First-principles data

GaAs (F-43m) with B on 3.12% of the Ga sites (6.9×10²⁰ cm⁻³), periodic array of neutral dopants, at the undoped r2SCAN lattice, no spin-orbit coupling by r2SCAN meta-GGA (remark: not checked against measurements) -> valence-band shift ΔE_v relative to the undoped crystal, aligned at the host cores -0.002 eV, remaining spectral weight at the top of the valence band 98 %, B character of the VBM 0.4 %, CBM shift upon doping, with host-core alignment -0.108 eV, conduction-band-edge spectral weight after doping 89 %, CBM weight on B 3.5 %
cubic diamond (Fd-3m) with 3.12% substitution of C by Si (dopant density 5.5×10²¹ cm⁻³), periodic array of neutral dopants, at the undoped r2SCAN lattice, no spin-orbit coupling by HSE06 on r2SCAN geometries (remark: not checked against measurements) -> valence-band shift ΔE_v relative to the undoped crystal, aligned at the host cores 0.212 eV, remaining spectral weight at the top of the valence band 91 %, Si character of the VBM 5.7 %, CBM shift upon doping, with host-core alignment -0.112 eV, conduction-band-edge spectral weight after doping 95 %, CBM weight on Si 9.4 %
heavily Cd-doped γ-InSe (R3m), [Cd] = 1.1×10²¹ cm⁻³ (6.25% of In sites), bulk layered crystal, periodic array of neutral dopants, site beside 3 Se and 1 In (in its layer's lower half, along z), at the undoped r2SCAN+rVV10 lattice, site symmetry 3m, no spin-orbit coupling by TASK on r2SCAN+rVV10 geometries (remark: not checked against measurements; another form is close in energy, and other methods may prefer it) -> valence-band shift ΔE_v relative to the undoped crystal, aligned at the host cores 0.179 eV, remaining spectral weight at the top of the valence band 93 %, Cd character of the VBM 3.1 %, minority-spin VBM minus majority-spin VBM 0.069 eV, CBM shift upon doping, with host-core alignment 0.087 eV, conduction-band-edge spectral weight after doping 93 %
GaN (P63mc) with Y on 6.25% of the Ga sites (2.7×10²¹ cm⁻³), periodic array of neutral dopants, at the undoped r2SCAN lattice, no spin-orbit coupling by LAK on r2SCAN geometries (remark: not checked against measurements) -> valence-band shift ΔE_v relative to the undoped crystal, aligned at the host cores -0.088 eV, remaining spectral weight at the top of the valence band 93 %, Y character of the VBM 1.6 %, CBM shift upon doping, with host-core alignment 0.062 eV, conduction-band-edge spectral weight after doping 93 %, CBM weight on Y 2.6 %
F-43m CdTe host with sodium incorporated at 6.25% of the cadmium lattice positions (9.0×10²⁰ cm⁻³), periodic array of neutral dopants, at the undoped r2SCAN+rVV10 lattice, no spin-orbit coupling by TASK on r2SCAN geometries (remark: not checked against measurements) -> valence-band shift ΔE_v relative to the undoped crystal, aligned at the host cores 0.064 eV, remaining spectral weight at the top of the valence band 97 %, Na character of the VBM 0.1 %, CBM shift upon doping, with host-core alignment 0.211 eV, conduction-band-edge spectral weight after doping 92 %, CBM weight on Na 0.1 %
anatase TiO2 (I41/amd) doped with Zr on 1.56% of the Ti sites (4.6×10²⁰ cm⁻³), periodic array of neutral dopants, at the undoped r2SCAN lattice, no spin-orbit coupling by TASK on r2SCAN geometries (remark: not checked against measurements) -> valence-band shift ΔE_v relative to the undoped crystal, aligned at the host cores -0.005 eV, remaining spectral weight at the top of the valence band 99 %, Zr character of the VBM 0.0 %, CBM shift upon doping, with host-core alignment 0.013 eV, conduction-band-edge spectral weight after doping 99 %, CBM weight on Zr 0.3 %
GaP (F-43m) with 6.25% of the P atoms replaced by Ge (1.5×10²¹ cm⁻³), periodic array of neutral dopants, at the undoped r2SCAN lattice, no spin-orbit coupling by HSE06 on r2SCAN geometries (remark: not checked against measurements) -> valence-band shift ΔE_v relative to the undoped crystal, aligned at the host cores 0.336 eV, remaining spectral weight at the top of the valence band 85 %, Ge character of the VBM 12 %, CBM shift upon doping, with host-core alignment 0.068 eV, conduction-band-edge spectral weight after doping 99 %, CBM weight on Ge 1.5 %
2H-phase MoS2 (P63/mmc) with 2.08% F-for-S substitution (dopant concentration 7.7×10²⁰ cm⁻³), bulk layered crystal, periodic array of neutral dopants, at the undoped r2SCAN+rVV10 lattice, site symmetry m, no spin-orbit coupling by LAK on r2SCAN+rVV10 geometries (remark: not checked against measurements; another form is close in energy, and other methods may prefer it) -> valence-band shift ΔE_v relative to the undoped crystal, aligned at the host cores -0.014 eV, remaining spectral weight at the top of the valence band 97 %, F character of the VBM 0.3 %, minority-spin VBM minus majority-spin VBM 0.018 eV, CBM shift upon doping, with host-core alignment 0.003 eV, conduction-band-edge spectral weight after doping 81 %
hexagonal AlN (P63mc) with Tl substituting for 2.78% of the Al atoms (1.3×10²¹ cm⁻³), periodic array of neutral dopants, at the undoped r2SCAN lattice, no spin-orbit coupling by HSE06 on r2SCAN geometries (remark: not checked against measurements) -> valence-band shift ΔE_v relative to the undoped crystal, aligned at the host cores 0.045 eV, remaining spectral weight at the top of the valence band 82 %, Tl character of the VBM 3.7 %, CBM shift upon doping, with host-core alignment -0.633 eV, conduction-band-edge spectral weight after doping 63 %, CBM weight on Tl 28 %
α-Ga2O3 (R-3c) with Si on 1.56% of the Ga sites (6.5×10²⁰ cm⁻³), periodic array of neutral dopants, at the undoped r2SCAN lattice, no spin-orbit coupling by LAK on r2SCAN geometries (remark: not checked against measurements) -> valence-band shift ΔE_v relative to the undoped crystal, aligned at the host cores -0.008 eV, remaining spectral weight at the top of the valence band 97 %, Si character of the VBM 0.0 %, CBM shift upon doping, with host-core alignment -0.041 eV, conduction-band-edge spectral weight after doping 100 %, CBM weight on Si 0.6 %
Ga-substituted Si3Ge (P-4m2, 0.694% of Si atoms replaced, dopant density 2.5×10²⁰ cm⁻³), ordered alloy, periodic array of neutral dopants, site beside 2 Si and 2 Ge, at the undoped r2SCAN lattice, site symmetry mm2, no spin-orbit coupling by TASK on r2SCAN geometries (remark: not checked against measurements; another form is close in energy, and other methods may prefer it) -> valence-band shift ΔE_v relative to the undoped crystal, aligned at the host cores 0.065 eV, remaining spectral weight at the top of the valence band 93 %, Ga character of the VBM 2.4 %, CBM shift upon doping, with host-core alignment 0.021 eV, conduction-band-edge spectral weight after doping 99 %, CBM weight on Ga 0.3 %
cubic diamond (Fd-3m) with 3.12% substitution of C by As (dopant density 5.5×10²¹ cm⁻³), periodic array of neutral dopants, at the undoped r2SCAN lattice, no spin-orbit coupling by TASK on r2SCAN geometries (remark: not checked against measurements) -> valence-band shift ΔE_v relative to the undoped crystal, aligned at the host cores 0.002 eV, remaining spectral weight at the top of the valence band 95 %, As character of the VBM 4.7 %, CBM shift upon doping, with host-core alignment -0.348 eV, conduction-band-edge spectral weight after doping 96 %, CBM weight on As 13 %
heavily doped Ge (Fd-3m) with Ti substituting for 0.781% of the host atoms (3.4×10²⁰ cm⁻³), periodic array of neutral dopants, at the undoped r2SCAN lattice, no spin-orbit coupling, conduction band edge taken at L by LAK on r2SCAN geometries (remark: not checked against measurements) -> valence-band shift ΔE_v relative to the undoped crystal, aligned at the host cores -0.070 eV, remaining spectral weight at the top of the valence band 93 %, Ti character of the VBM 4.1 %, CBM shift upon doping, with host-core alignment 0.029 eV, conduction-band-edge spectral weight after doping 94 %, CBM weight on Ti 0.3 %